Calculated properties

[r²SCAN] nickel cobalt sulfide in I4_1/amd, platinum dopant on a nickel site (PtNi), 1 in 4 (remark: doubtful: it includes the strain energy of another functional's geometry): substitution energy = 0.67 eV